DFT results

Compound	Symmetry	System	Method	Remark	Result
Li6S2Se	I4/mmm, No. 139	-	PET-OMat-S (machine-learned potential)	without LO-TO splitting	ω_max(Γ) 467 cm^-1
Pu2Pd2In	P4/mbm	(100) surface, 11.1 Å film	DFT-r2SCAN	not the ground state	mean density of states in a window of roughly ±0.2 eV centred on E_F 1.425 states/eV per atom; spin polarization around the Fermi energy 60.25 %; largest atomic spin magnetic moment 5.467 μB
Ti2Mo2Ru	I4/mmm	(110) surface, 4.4 Å film	PET-MAD-S 1.6 (machine-learned potential)	-	surface energy γ 2.7 J/m^2
Sn8Cu5Au3	P-3m1, No. 164	neutral H at an interstitial site, 48 atoms/cell	DFT-HSE06	-	mean density of states in a window of roughly ±0.4 eV centred on E_F 0.281 states/eV per atom
Al4CuNi2	R3m, No. 160	-	DFT (LDA)	-	mean density of states in a window of roughly ±0.4 eV centred on E_F 0.480 states/eV per atom
Hf2Si	I4/mcm	In substituting for Si, 1 in 8	PET-OMat-S (machine-learned potential)	-	substitution energy E_sub 2.4 eV
ScHfAu4	C2/m	(010) surface, 8.8 Å film	DFT-r2SCAN	-	surface energy γ 1.9 J/m^2
AlPd2Nb	P4/mmm, No. 123	neutral Nb on the Al site, 32 atoms per supercell, pure elements as reference	DFT-r2SCAN	-	ΔE_f 2.7 eV